HSE06 on r2SCAN+rVV10 geometries run on (001) SrO/BaO superlattice in the rock-salt structure, alternating layers 1 and 1 cation planes thick, mechanically free (remark: not checked against measurements) finished: energy relative to 0.5 rock-salt SrO + 0.5 rock-salt BaO = 96.8 meV per formula unit